Relaxed structures from a DFT study of these cases:
- the reaction Ca* + 2 HCl(g) + 2 CO(g) → Ca vacancy holding 2 H + CaCl2(CO)2(g) at a top Ca atom (originally bonded to 5 O) on bare CaO(100)
- the etch reaction CaO(s) + 2 HCl(g) + 2 CO(g) → CaCl2(CO)2(g) + H2O(g) of bulk CaO (Fm-3m)

They can include metastable forms and reference structures, such as a clean host or a free molecule. Learned potentials proposed many of the starting structures, and made any amorphous part.

A molecule (2 C, 1 Ca, 2 Cl and 2 O atoms), relaxed in r2SCAN+rVV10:
7
pbc="F F F"
Ca -0.602 -0.974 0.222
Cl 1.577 -1.048 -1.011
Cl -2.576 -1.942 1.335
C 1.072 0.521 1.681
O 1.958 1.06 2.109
C -0.802 0.857 -1.726
O -0.627 1.526 -2.61
